Computed values

A C–Ta defect pair (C_O–Ta_Hf) in monoclinic hafnium oxide (P21/c) (charge 0, spin 1/2, on the O site with 4 Hf at a mean 2.20 Å, about C1 symmetry, nucleus: O with 3 Hf at 2.04 to 2.15 Å, 2.9 Å from the atom with the most spin) was studied in PBEsol on HSE06 geometries (remark: this charge is never the stable one), where its isotropic hyperfine interaction with the oxygen-17 nucleus equals -6.77 MHz, its ¹⁷O dipolar hyperfine coupling T (A∥ = a_iso + 2T) equals -4.58 MHz, its CQ(¹⁷O) equals -0.55 MHz and its net unpaired spin inside the atomic Voronoi polyhedron equals 0.032 electrons.